Simulation summary

Crystal	System	Theory	Remark	¹¹⁵In C_Q [MHz]
non-crystalline InGaZnO4 formed by cooling at 3 kelvin per picosecond	In atom (bonded to 6 O; 3.72 Å from the defect) at interstitial H (charge -1; as H on metal; nearest metals Zn at 1.8 Å, In at 1.9 Å, Zn at 2.5 Å, In at 3.4 Å and Zn at 3.5 Å)	HSE06 on r2SCAN geometries	such values missed their lab check, which had only other elements; a learned potential made the glass; usually not the lowest form at this charge; includes a lasting rearrangement of the glass	-175